Calculated properties

We ran HSE06 on r2SCAN geometries on the 60 In atoms in non-crystalline In–Ga–Zn oxide with [In]:[Ga]:[Zn] = 10:1:1 (sample 7, generated by quenching, no defect introduced) (remark: such values missed their lab check, which had only other elements; a learned potential made the glass) and found that its mean size of the quadrupole coupling C_Q of ¹¹⁵In (over all) is 225 MHz, its mean size of the quadrupole coupling C_Q of ¹¹⁵In (over the 31 bonded to 5 O) is 229 MHz and its mean size of the quadrupole coupling C_Q of ¹¹⁵In (over the 29 bonded to 6 O) is 220 MHz.

We ran HSE06 on r2SCAN geometries on amorphous In2O3 (a-In2O3) (without defects) (remark: such values missed their lab check, which had only other elements; a learned potential made the glass) and found that its mean size of the quadrupole coupling C_Q of ¹¹⁵In (mean over 7 quenched samples) is 207 MHz, its mean size of the quadrupole coupling C_Q of ¹¹⁵In (lowest of 7 quenched samples) is 200 MHz, its mean size of the quadrupole coupling C_Q of ¹¹⁵In (highest of 7 quenched samples) is 214 MHz and its scatter (1σ) of the mean size of the quadrupole coupling C_Q of ¹¹⁵In (over 7 quenched samples) is 5 MHz.